First-principles data

Ag2CuAl (space group P3m1), (11-20) surface, 8.5 Å film / PET-OMat-S (machine-learned potential) / surface energy per unit area: 0.99 J m-2